Calculated properties

| Compound | Symmetry | Case | Theory | Remark | Result |
|---|---|---|---|---|---|
| amorphous HfAl2O5 | - | reaction Al-O + H2 → Al-H + H-O of one molecule with one Al-O bond, at the bond with the lowest transition state found | r²SCAN+rVV10 | barely checked against measurements; a learned potential made the glass; probably about 0.2 eV too low, to judge by coupled cluster on molecules; the search is unsure in glasses with a metal | activation barrier (from the molecule's lowest state beside the bond) 0.20 eV |
| amorphous Al2O3/amorphous In3GaZn2O8 heterostructure | - | Zn atom (bonded to 3 O at 1.84 to 2.02 Å; 3.5 Å from the defect's centre; 0.3 Å into the amorphous In3GaZn2O8 from the interface) at an In vacancy with added 2 H (charge -1; 2.0 Å into the amorphous In3GaZn2O8 from the interface) in a stack | PBEsol ΔSCF on HSE06 geometries | atoms' shifts narrowly missed their lab check; one small model of the interface | core-level Zn 2p binding-energy shift (relative to the mean line inside the amorphous In3GaZn2O8 without the defect) 0.19 eV; initial-state part of the Zn 2p shift (relative to the mean line inside the amorphous In3GaZn2O8 without the defect) -0.07 eV; final-state (screening) part of the Zn 2p shift (relative to the mean line inside the amorphous In3GaZn2O8 without the defect) 0.26 eV |
| O2Si | No. 92 | α-cristobalite structure, in tension along [001], other stresses relaxed | DFT-r2SCAN | past the first instability in r2SCAN | strain energy (at 5% tensile strain) 4.8 meV/atom; strain energy (at 7.5% tensile strain) 11.0 meV/atom; strain energy (at 10% tensile strain) 19.8 meV/atom; strain energy (at 12.5% tensile strain) 31.4 meV/atom; strain energy (at 15% tensile strain) 46.1 meV/atom; strain energy (at 15.6% tensile strain) 50.6 meV/atom |
| hexagonal La2O3 | - | Sr-vacancy pair (Sr_La–Va_O), charge 0, spin 1/2, on the O site with 6 La at a mean 2.73 Å, about Cs symmetry, nucleus: La with 6 O at 2.30 to 2.76 Å, 3.93 Å from the atom with the most spin, mean of 2 alike | DFT-HSE06 | - | net spin on the atom (in its Voronoi cell) 0.129 electrons; net s spin on the atom (in its PAW sphere) 0.003 electrons; net p spin on the atom (in its PAW sphere) 0.009 electrons; net d spin on the atom (in its PAW sphere) 0.015 electrons; net f spin on the atom (in its PAW sphere) 0.005 electrons |